| Formula | Space group | Functional | Real part of the dielectric constant at a wavelength of 633 nm | ε_2 at 633 nm |
|---|---|---|---|---|
| Zr3Pd2CuZn3 | P-62m, hexagonal | r2SCAN | -4.0 | 26 |
| La8C3NCl4 | R-3m, rhombohedral | r2SCAN | 1.1 | 4.3 |
| La2Ir3GaAl4 | P-4m2, tetragonal | r2SCAN | -2.7 | 17 |
| BaMg3Ni | Pm-3m, cubic | r2SCAN | 7.5 | 17 |
| YAuGa4 | Cmcm, orthorhombic | r2SCAN | -7.8 | 29 |
| ordered Hf0.75Ti0.25C | Pm-3m, cubic | r2SCAN | 4.7 | 15 |
| MgZrZn | I4mm | r2SCAN | -2.3 | 18 |
| Cs2KAg2F7 | I4/mmm, tetragonal | r2SCAN | -0.51 | 0.51 |
| V | Pm-3n | r2SCAN | -2.7 | 30 |
| IrPd2Pt | P4mm | r2SCAN | -26 | 25 |
| Ba2Au6Sn3 | P-62m, hexagonal | r2SCAN | -5.4 | 13 |
| LaPd3O4 | Pm-3n, cubic | r2SCAN | 4.7 | 7.0 |